Simulation summary

trigonal MgCd2Se3 (No. 164), (10-10) facet, 10.3 Å film by TASK => electron affinity χ 3.6 eV
orthorhombic Y2PtSi (No. 38) by DFT (PBEsol) => ΔHf -1.1 eV atom⁻¹
cubic TaSb (No. 198) by r2SCAN meta-GGA => V/N 20 Å3/atom
tetragonal Mg2La2Sb2O (No. 139) by HSE06 hybrid DFT => calculated Eg 0.0 eV
Pb5SSe4 (I4/m) by PET-OMat-S (machine-learned potential) => C44 13.39 GPa, VRH Poisson's ratio 0.282, polycrystalline longitudinal sound velocity 3.122 km/s, polycrystalline transverse sound velocity 1.720 km/s, Debye characteristic temperature from elastic data 184.9 K
orthorhombic AgCrTiS4 (No. 24), Te on the S site (TeS) (next to 1 Ag, 2 Cr and 1 Ti), 1 in 16 by DFT-LDA => total spin moment ms of the cell 12 μ_B, maximum spin magnetic moment on a single atom 3.058 μ_B
Cd2Ta2O7 (C2/m) by r2SCAN-L => median of the optical transition energies 7.959 eV
C54 TiSi2, Re on the Si site (ReSi), 1 in 24 by PET-OMat-S (machine-learned potential) => ΔE_sub 1.4 eV
Mn2Ga2Sn, (0001) thin film, about 15 Å thick (on the ordered crystal's own axes), with Cd for the outermost Ga by DFT (PBEsol) => magnetic moment per atom 1.0 μ_B/atom
galena (PbS) (No. 225) by HSE06 hybrid DFT => incompressibility 57 GPa [measured: bulk modulus 59.33 GPa (rock salt, single crystal, from stiffness constants)]
cubic TaRuCoAl (No. 216), Ir on the Co site (IrCo), 1 in 8 by DFT-LDA => near-Fermi-level density of states (DOS, window half-width ≈ 0.4 eV) 0.717 states/eV per atom, near-EF spin polarization 12.10 %, total spin moment ms of the cell 3.662 μ_B, maximum spin magnetic moment on a single atom 0.808 μ_B
Rh8LiSn15 (Imm2) by BLYP => near-Fermi-level density of states (DOS, window half-width ≈ 0.4 eV) 0.427 states/eV per atom
monoclinic HfSTe (No. 11), freestanding sheet, 2 layers by r2SCAN+D3(BJ) => valence band maximum below the vacuum level 5.0 eV
triclinic Sn2Ge5 (No. 2), P on the Ge site (PGe) (site 2 of 5), 1 in 20 by OFR2 (remark: doubtful: it includes the strain energy of another functional's geometry) => ΔE_sub 0.5 eV
Ag5Cu (Cm), (010) surface, 8.5 Å film by HSE06 hybrid DFT => near-Fermi-level density of states (DOS, window half-width ≈ 0.2 eV) 0.234 states/eV per atom
rhombohedral Fe2Co5Pt (No. 160), Al on the Co site (AlCo) (next to 6 Co and 6 Fe), 20% Al by PBEsol+DMFT => largest lasting magnetic moment of any d shell in the paramagnetic regime 1.263 μ_B, highest instantaneous on-site magnetic moment of the d electrons 2.123 μ_B